DFT results

crystal  symmetry  functional  remark  energy relative to the R3m ordering with 17% unlike pairs [meV per atom]
ScSb3Se6  No. 166  MACE-MPA-0 (machine-learned potential)  doubtful: it includes the strain energy of another functional's geometry  -0.217